With LDA, we obtain for Zn3InGaO6 [R3m, rhombohedral] a hole effective mass (harmonic mean over directions) of 1.005 m₀.

Calculations on MgZn3Se4 [Pmm2, orthorhombic] with LAK yield a hole effective mass (harmonic mean over directions) of 0.384 m₀.

With LDA, we obtain for NiSc [Pm-3m, cubic] an average v_F of 6.287 10⁵ m/s.

With PBE, we obtain for Zn4SnSiO8 [P2/m, monoclinic] a hole effective mass (harmonic mean over directions) of 1.295 m₀.